Simulation summary

[PBE0-D3(BJ)//ωB97X-D3(BJ)] electron-impact fragmentation of free [InF3]2 into the InF3⁺ cation and the InF3⁻ anion (remark: not checked against measurements): thermochemical threshold energy at 0 K = 12.23 eV
[PBEsol ΔSCF on r2SCAN+rVV10 geometries] OH-terminated amorphous SiO2 (4.1 OH nm⁻²), N atom (in a molecule with no bond to the surface; bonded to 2 H and C; accepting an H bond from O) of intact adsorbed aniline, θ = 0.69 nm⁻² (remark: not checked against measurements; one small patch, and a learned potential made the glass; the surface is metastable, as it has a lower form): core-level N 1s binding-energy shift (relative to N bonded to 2 H and C in gaseous aniline) = -0.03 eV